Simulation summary

At the r2SCAN+rVV10 level, one NH3 molecule in a-Si:H supercell of composition H12Si108 (hydrogen atomic fraction 10%) (lowest-energy interstitial site of one cell, centre 2.58 Å from the nearest pristine host atom, shortest nonbonded contact H···H 1.88 Å, static configuration) (remark: a learned potential made the glass; bonds of the glass change) shows a q_Bader(molecule) of -0.01 e, a max. bond length (molecule) of 1.030 Å, a largest single-atom displacement of the glass network of 0.57 Å and a strain energy E_strain of the host glass of 0.55 eV. At the r2SCAN+rVV10 level, one H2 molecule in amorphous phase of Al2O3 (static geometry at the minimum-energy site of one simulation cell, centre 2.46 Å from the closest atom of the guest-free glass, closest contact H···O = 2.15 Å) (remark: a learned potential made the glass) shows a q_Bader(molecule) of -0.02 e, a molecular bond length d of 0.756 Å, a largest single-atom displacement of the glass network of 0.07 Å and a strain energy E_strain of the host glass of 0.03 eV. According to r2SCAN+rVV10, one triplet O2 molecule in SiO2 glass of ordinary density modelled by the bond-switching method (at one cell's bottleneck, in a ring of 7 Si and 7 O atoms, centred 2.36 Å from the nearest atom of the undisturbed glass, closest contact O to O 2.48 Å, at the transition state) (remark: the glass is a bond-switching model; the search can miss sites where the gas takes an electron or reacts) has a q_Bader(molecule) of -0.05 e, a fraction of the gas-phase spin moment remaining localized on the molecule of 0.98, a molecular bond length d of 1.227 Å, a largest single-atom displacement of the glass network of 0.40 Å and a strain energy E_strain of the host glass of 0.34 eV. At the r2SCAN+rVV10 level, one HF molecule in Si44N62H26 supercell representing amorphous SiN:H with 20 at% H (static geometry at the minimum-energy site of one simulation cell, centre 2.1 Å from the closest atom of the guest-free glass, closest contact H···N = 1.70 Å) (remark: the glass is a bond-switching model; for the intact gas, which may also react with the glass) shows a q_Bader(molecule) of -0.08 e, a molecular bond length d of 0.977 Å, a largest single-atom displacement of the glass network of 0.19 Å and a strain energy E_strain of the host glass of 0.10 eV.